{"compound": "BHf", "space_group": "Cmcm, no. 63", "method": "DFT (LDA)", "average DOS within approximately ±0.2 eV of the Fermi level [states/eV per atom]": 0.600, "average Fermi velocity [10⁵ m/s]": 3.971}
{"compound": "VGe2", "space_group": "I4/mmm", "method": "HSE12s+SOC", "average DOS within approximately ±0.2 eV of the Fermi level [states/eV per atom]": 0.328, "average Fermi velocity [10⁵ m/s]": 6.289}
{"compound": "CGe₃Si₂", "space_group": "Imm2, no. 44", "system": "+2.25% shear strain between [010] and [100]", "method": "DFT-r2SCAN", "average DOS within approximately ±0.2 eV of the Fermi level [states/eV per atom]": 0.025, "strain energy per atom [meV per atom]": 1.625, "shear stress component [GPa]": 1.293}
{"compound": "LaPRh", "space_group": "I4₁md, no. 109", "method": "HISS+SOC", "average DOS within approximately ±0.2 eV of the Fermi level [states/eV per atom]": 0.369}
{"compound": "Al₅CoTaTi", "space_group": "P4/mmm, no. 123", "method": "DFT-HSE06", "remark": "not the ground state", "average DOS within approximately ±0.2 eV of the Fermi level [states/eV per atom]": 0.304, "spin polarization near the Fermi level [%]": -21.89, "Hill shear modulus [GPa]": 87.28, "Young's modulus (Voigt–Reuss–Hill average) [GPa]": 212.5, "elastic modulus C11 [GPa]": 198.8, "elastic modulus C12 [GPa]": 117.2}
{"compound": "BaCu4As2", "space_group": "Cmmm", "system": "on the lattice of BaCu4P2", "method": "DFT-r2SCAN", "average DOS within approximately ±0.2 eV of the Fermi level [states/eV per atom]": 0.357}
{"compound": "MoSi₂Ti₂", "space_group": "C2/m, no. 12", "system": "on the lattice of Ti2MoAl2", "method": "DFT-HSE06", "average DOS within approximately ±0.2 eV of the Fermi level [states/eV per atom]": 0.746}
{"compound": "1T-NbTe₂", "system": "-1.5% uniaxial strain along [1-100], other dimensions held", "method": "rev-vdW-DF2", "average DOS within approximately ±0.2 eV of the Fermi level [states/eV per atom]": 0.686, "average Fermi velocity [10⁵ m/s]": 4.259, "strain energy per atom [meV per atom]": 1.998, "axial stress under uniaxial loading (tensile positive) [GPa]": -1.588}